Calculated properties

Compound; System; Theory; Remark; E_b (positive if bound) vs. interstitial H 4.9 Å into amorphous InGa3Zn2O8, E_F at the valence band maximum of amorphous InGa3Zn2O8 [eV]; Energy to release H to an interstitial site 4.9 Å into amorphous InGa3Zn2O8, Fermi level at mid-gap of amorphous InGa3Zn2O8 [eV]; H dissociation energy to interstitial H 4.9 Å into a-InGa3Zn2O8, E_F at the CBM of a-InGa3Zn2O8 [eV]
O vacancy with added H near the amorphous HfO2/amorphous InGa3Zn2O8 interface; 0.7 Å deep in a-InGa3Zn2O8, measured from interface 1; HSE06 hybrid DFT; "one site in one model; a nearby site is lower; a lower state of another sort isn't counted; a lower structure may be missing; the passivant doesn't stay bonded at the defect; its depth differs with its charge; not checked against measurements"; 0.11; 0.11; 0.11